Calculated properties

Compound & Space group & Method & Calculated band gap [eV] \\
\hline
KGd$_{2}$CuSe$_{4}$ & Cmcm & hybrid DFT (HSE06) & 1.66 \\
antiperovskite Li$_{3}$OBr & - & hybrid DFT (HSE06) & 5.90 \\
CaCrTeO$_{6}$ & P312 & hybrid DFT (HSE06) & 2.76 \\
Cd2GeSiP4 & I-4 & hybrid DFT (HSE06) & 2.09 \\
BaCa(O$_{2}$)$_{2}$ & P$\bar{1}$ & hybrid DFT (HSE06) & 4.60 \\
Ca$_{16}$Zr$_{15}$TiO$_{48}$ & P$\bar{1}$ & r2SCAN0 & 6.29 \\
Cu$_{2}$InAlS$_{4}$ & I$\bar{4}$ & an optimally tuned hybrid with spin-orbit coupling & 2.32 \\
CaPb$_{16}$Zn$_{3}$Ti$_{4}$Nb$_{8}$O$_{48}$ & Cm & hybrid DFT (HSE06) & 3.19 \\